Calculated properties

The reaction OH(surface) + 1/2 Cl2(g) → Cl(surface) + 1/2 O2(g) + 1/2 H2(g) on rearranged variant of OH/a-SiO2 after 2.8 Cl-for-OH substitutions per nm² (in-plane supercell area: 1.45 nm2) was studied in HSE06//r2SCAN+rVV10 (remark: not checked against measurements; a rebuilt layer, which a real surface needn't reach; one patch of a glass that a learned potential made), where its average reaction energy from zero to this coverage equals 1.84 eV. MoF3/Mo5Si3(110) (Si-terminated) was studied in detailed balance with unit sticking on r2SCAN+rVV10//rev-vdW-DF2 (remark: the same calculation in rev-vdW-DF2 missed its lab check on binding energies), where its log10 of the rate constant for desorption in s⁻¹ at 200 °C equals -16.3, its log10 of the rate constant for desorption in s⁻¹ at 300 °C equals -10.2 and its log10 of the rate constant for desorption in s⁻¹ at 400 °C equals -6.0. a wurtzite-phase Al0.67Sc0.33N (0001) layer between two grounded N-terminated TaN (111) contacts (8 cation layers thick, ordered alloy with zigzag minority-cation chains, rock-salt TaN strained to match the film, abrupt single-domain model, interface with the polarization pointing away from it) was studied in r2SCAN+rVV10 (remark: not checked against measurements; the electrode is strained by up to 5.4%; an electrode reconstructed), where its areal density of N(film)–Ta(electrode) contacts equals 7.2 per nm², its minimum N(film)–Ta(electrode) interatomic distance d_min equals 1.96 Å, its mean interfacial bond length between film N and electrode Ta equals 1.96 Å, its areal density of Sc(film)–N(electrode) contacts equals 3.6 per nm², its minimum Sc(film)–N(electrode) interatomic distance d_min equals 2.49 Å and its mean interfacial bond length between film Sc and electrode N equals 2.49 Å. Carbon at an interstitial site in α-Ge (charge state +1, 1 unpaired electron) was studied in HSE06 (remark: rough, as its electronic state depends on the k-points), where its on-site IFC of C (softest axis) equals 2.7 eV/Å², its on-site force constant of C along the intermediate principal axis equals 21.4 eV/Å² and its on-site force constant of C along the stiffest direction equals 23.9 eV/Å². Within r2SCAN+rVV10, tetragonal ZrO2 in P42/nmc with Gd at 6.25% and Ga at 6.25% of the cation sites and O vacancies at 3.12% of the O sites for charge neutrality (no applied stress, one SQS realization with cell contents Zr28Gd2Ga2O62) (remark: not checked against measurements) is found to have a tr(ε∞)/3 of 4.97. The reaction Si-O + HF → Si-F + H-O of one molecule with one Si-O bond in amorphous SiO_x network with stoichiometry x = 1.5 (represented by Si44O66) (at one 1.63 Å bond picked as typical, with the attacked Si bonded to 3 O and 1 Si, and the leaving O to 2 Si at an angle of 137° to the bond, with the molecule beside it, before it reacts) was studied in r2SCAN+rVV10 (remark: the glass is a bond-switching model), where its d(Si–O) between the attacked and leaving atoms equals 1.63 Å, its d(Si–F) between the attacked atom and the F from the molecule equals 3.72 Å, its distance between the F of the molecule and the transferred H equals 0.95 Å and its O···H distance (leaving atom to transferred atom) equals 4.12 Å. Interstitial Mn in anatase TiO2 (space group I41/amd) (with the pure elements as reservoirs) was studied in rev-vdW-DF2 with HSE06 band edges (remark: a lower state may be missing; not checked against measurements), where its defect formation energy with EF halfway between the VBM and CBM equals -3.28 eV and its favored charge state for the Fermi level at the gap center equals 4 e. Within B3LYP-D4/C-PCM, the third intermediate in the aqueous cleavage of the Si-N bond of Si(NH2)(OH)2-N(SiH3)2 (a cluster model of silicon nitride) by water (helped by H3PO4) (3 further explicit waters, etchant at 1 mol/L, associative path; at this point: adduct) is found to have a Si–N(leaving group) distance of 2.016 Å. Within HSE06-D3//r2SCAN+rVV10, atomic F adsorbed on bare zinc-blende ZnS(110) (surface coverage 0.82 /nm²) (remark: the same calculation in r2SCAN+rVV10 missed its lab check; a bond of the surface opens) is found to have an E_ads (negative for stable adsorption) of -2.42 eV and an energy of adsorption from half an isolated F2 molecule of -1.65 eV. the gas-phase reaction WCl5 + SiH4 → WHCl4 + SiH3Cl was studied in transition-state theory on r2SCAN-D4//PBE0-D3(BJ) (remark: not checked against measurements; spin-orbit coupling is treated only roughly), where its log10 k_eff (s⁻¹) per molecule at 100 Pa co-reactant pressure and 200 °C equals -4.3, its log10 k_eff (s⁻¹) per molecule at 100 Pa co-reactant pressure and 300 °C equals -3.0 and its log10 k_eff (s⁻¹) per molecule at 100 Pa co-reactant pressure and 400 °C equals -2.1. Within RPBE//rev-vdW-DF2, the reaction CNC(CH3)NCHO* → CHNC(CH3)NC* + O* on Ir(111) (remark: not checked against measurements) is found to have a reaction energy relative to isolated adsorbed species, without coadsorbate interactions of 0.34 eV. ZrPtSi (space group Pnma) (r2SCAN structure, axes b < a < c) was studied in LAK, where its Fermi velocity averaged over the Fermi surface equals 3.52 ×10⁵ m/s. Within rev-vdW-DF2, CH4 adsorbed on the Co/Si-terminated CoSi(100) surface (remark: this method missed its lab check on binding energies) is found to have a harmonic Gibbs free energy of adsorption at 10 Pa and 200 °C of 0.68 eV, a harmonic Gibbs free energy of adsorption at 10 Pa and 300 °C of 0.85 eV and a harmonic Gibbs free energy of adsorption at 10 Pa and 400 °C of 1.03 eV. a free-standing (101) film of 5 cation layers cut from tetragonal (P42/nmc) HfO2 (indexed on a 3.6 × 3.6 × 5.2 Å cell, at +3% biaxial strain, bare, held to its symmetry) was studied in one-shot HSE06 on r2SCAN+rVV10 orbitals and geometries (remark: not checked against measurements; keeps its phase only while its symmetry is held; the k-mesh can miss a band edge), where its bulk-referenced electron affinity (average of the two surfaces) equals 1.79 eV. the gas-phase ion-pair formation e⁻ + TiF3(NH3) → TiF2(NH3)⁺ + F⁻ + e⁻ was studied in PBE0-D3(BJ)//ωB97X-D3(BJ) (remark: not checked against measurements), where its thermodynamic energy threshold E_thr at 0 K equals 9.20 eV. Within ωB97M-V//ωB97X-D3(BJ), the gas-phase unimolecular decomposition of the CF3Cl cation to CF3 + Cl⁺ (remark: not checked against measurements) is found to have a reaction energy for dissociation at 0 K of 4.50 eV.